| Compound | Space group | Case | Method | Lowest optical phonon at the zone centre (negative if imaginary) [cm⁻¹] |
|---|---|---|---|---|
| In3Co2Ti3 | P-62m | at the lattice parameters of Zr3Co2In3 | r2SCAN meta-GGA | 42.86 |